Computed values

ordered Cd0.125Zn0.875S0.75Se0.25 in P3m1, neutral S on the Se site (S_Se) (site 2 of 2), supercell of 48 atoms; hybrid DFT (HSE06); calculated widest gap near the Fermi level: 2.480 eV; calculated gap between filled and empty levels: 2.480 eV
ordered BaSe1.5S0.5 in P1, neutral Ba-site vacancy (V_Ba) (site 2 of 2), supercell of 36 atoms; hybrid DFT (HSE06); calculated widest gap near the Fermi level: 1.609 eV; calculated gap between filled and empty levels: 0.000 eV
SiO2 in Ibam; M05-2X; calculated widest gap near the Fermi level: 10.76 eV; calculated gap between filled and empty levels: 10.76 eV; vs experiment: SiO2 (amorphous, fused silica): band gap = 8.9 eV
ordered Cs0.5Rb0.5InO in Cm, neutral interstitial H atom (H_i), supercell of 36 atoms; r2SCAN+rVV10; calculated widest gap near the Fermi level: 0.567 eV; calculated gap between filled and empty levels: 0.567 eV